First-principles data

Calculations on Zn₂SbI [P6̄m2, no. 187] (pressure: 0.5 GPa) with PBEsol+SOC yield a volume per atom of 24.2 A^3/atom.
Calculations on SnSi₁₁ [Pmm2, no. 25] with SevenNet-0 (machine-learned potential) yield a volume per atom of 21.3 A^3/atom.
Calculations on BeNiO₂ [P3m1, no. 156] with AM05 yield a volume per atom of 8.4 A^3/atom.
With PBEsol, we obtain for LiAgB₂Si₂ [P3̄m1, no. 164] a volume per atom of 13.1 A^3/atom.